First-principles data

## am-Al₂O₃ with a surface F concentration of 7.2 at./nm², surface Al atom (bonded to 4 O and F; 6.3 Å below the adsorbate-free surface's top heavy atom) beside intact adsorbed MgCp2, adsorbed at an areal density of 0.90/nm²
r2SCAN+rVV10 results
remark: one small patch, and a learned potential made the glass; the surface is metastable, as it has a lower form; partly dissociated, with a bond stretched by over 18%; a bond of the surface opens
smallest bond length d(Al–O): 1.78 Å
longest Al–O bond: 1.80 Å
length of the Al–F bond: 2.06 Å